DFT results

Formula & System & Theory & Remark & Result \\
\hline
amorphous 5:1:3 indium-gallium-zinc oxide & O atom (bonded to 3 In; 2.97 Å from the defect) at an O vacancy (charge 0; the missing O was bonded to 2 In and 2 Zn; nearest metals Zn at 1.7 Å, Zn at 1.8 Å, In at 2.4 Å, In at 2.7 Å and Zn at 2.7 Å) & r²SCAN & not checked against measurements; a learned potential made the glass; with the core hole its sign may differ & initial-state contribution to the O 1s binding energy shift from the average over O atoms in the defect-free film -0.18 eV; initial-state O 1s core-level binding energy shift relative to the same atom in the defect-free structure 0.24 eV \\
Y:ZrO$_{2}$ in the antipolar Pbca phase, 6.25 cation% Y, with compensating V_O on 1.56% of O sites & clamped to the polar phase's (111) plane at 0% biaxial strain, in its own lowest orientation, one quasi-random Zr30Y2O63 cell & HSE06 on r2SCAN+rVV10 geometries & not checked against measurements & offset of the highest occupied level from that of the polar Pca2_1 film, aligned at the anions -0.10 eV; lowest unoccupied level relative to that of the polar Pca21 film, aligned at the anions 0.00 eV \\
clean (111) surface of copper & surface Cu atom (bonded to 9 Cu, and to S of the adsorbate; 0.1 Å above the adsorbate-free surface's top heavy atom; one of 4 alike) beside reacted Me2S2 (split into 2 × CH3S (on Cu)), coverage 1.14 per nm² & PBEsol ΔSCF on r2SCAN+rVV10 geometries & its lab check passed, but had no case like this; other products may be lower & Cu 2p3/2 BE (vs. E$_{F}$, one-point calibration to experiment) 932.78 eV; ΔBE(Cu 2p3/2) vs. the substrate peak -0.03 eV \\
gaseous HfCp2F2 & name: bis(cyclopentadienyl)difluorohafnium & ωB97X-D3(BJ) & - & E$_{ZPE}$ 4.757 eV \\